compound & case & functional & remark & result \\
\hline
interstitial H near the interface of amorphous Al2O3 on amorphous InGaZnO4 & 0.8 Å into the amorphous InGaZnO4 from interface 1, bonded to 1 O at charge +1, bonded to 1 Ga + 1 Zn at charge -1 & r2SCAN & one site in one model; shallow levels aren't counted & stable charge state q for any E$_F$ in the a-InGaZnO$_4$ gap 1 e \\
amorphous HfO2 with 6.7 OH per nm² & MoO2Cl2 adsorbed on a full inhibitor layer of trimethoxy(propyl)silane (bound by Si(nPr)(OMe)3 + H* → SiC5H13O2* + CH4O; 2.5 per nm²), less one molecule per cell,, 1.19 nm² cell & HSE06-D3(BJ)//r2SCAN+rVV10 & not checked against measurements; includes a rearrangement of the surface; one patch of a glass that a learned potential made & energy of molecular adsorption, with negative values meaning bound -1.64 eV \\